trigonal AlGaNP (P3m1) (biaxial ε∥ = -1%, (10-10) plane) was studied in HSE (remark: doubtful: the step to a band edge, which was taken from another method's bands, may not hold here), where its calculated electronic band gap equals 0.00 eV.
monoclinic GeRb2S3 (C2/m) (biaxial ε∥ = -0.5%, (100) plane) was studied in PBE0@PBE, where its calculated electronic band gap equals 4.04 eV.
Within HSE, Si3GeSn2 (Imm2) (remark: doubtful: the step to a band edge, which was taken from another method's bands, may not hold here) is found to have a calculated electronic band gap of 0.82 eV.
Within LDA, orthorhombic MgO2Sn (Imma) is found to have a calculated electronic band gap of 1.54 eV.
orthorhombic O3PbTi (Amm2) was studied in GGA-PBE, where its calculated electronic band gap equals 2.23 eV.
stannite-type Ag2S4SnZn was studied in HSE06@PBE, where its calculated electronic band gap equals 1.22 eV.
Within HSEsol, cubic CoSiV (F-43m) (biaxial ε∥ = +1%, (001) plane) is found to have a calculated electronic band gap of 1.40 eV.
When HfSe2 (P-3m1) at ambient pressure is measured, the band gap is 1.1 eV. tetragonal HfSe2 (P42/nmc) (at a pressure of 0.5 GPa) was studied in HSE, where its calculated electronic band gap equals 0.83 eV.